Simulation summary

C13H14N4O4 in P-1
functional: r²SCAN+rVV10
shortest H–N bond length: 1.02 angstrom
shortest C–H bond length: 1.08 angstrom
shortest H–O bond length: 1.10 angstrom
shortest O–N bond length: 1.22 angstrom
shortest C–O bond length: 1.23 angstrom
shortest C–N bond length: 1.33 angstrom